{"compound": "N occupying the oxygen site in underdense a-InGaZnO4 (ρ = 5.53 g cm⁻³)", "system": "charge +1, as N bonded to an O, with O bonded to Zn at 1.96 Å, In at 2.47 Å, and N bonded to Zn at 1.94 Å, Ga at 1.99 Å, In at 2.18 Å", "method": "DFT-r2SCAN", "remark": "a learned potential made the glass", "oxygen–nitrogen bond length [Å]": 1.467, "highest defect-mode frequency in the harmonic, fixed-host approximation [cm^-1]": 842, "Bader charge q_Bader of that O [e]": -0.83, "Bader charge q_Bader of that N [e]": -0.85}